First-principles data

Li2CaSi in Fm-3m by DFT (r2SCAN) => mass density 1.93 g/cm3, energy relative to competing phases 16 meV atom⁻¹, cohesive energy per atom 2.85 eV per atom
tetragonal LiN2Pa in I4_1/amd, tetragonal by optB86b-vdW => mass density 7.94 g/cm3, energy relative to competing phases -169 meV atom⁻¹
monoclinic Zn2H4C(CO3)2 in Cm, monoclinic by DFT (r2SCAN) => mass density 2.84 g/cm3, cohesive energy per atom 4.53 eV per atom
Pb2SeBr2 in P-3m1 by r2SCAN+rVV10 => mass density 6.66 g/cm3, cohesive energy per atom 3.24 eV per atom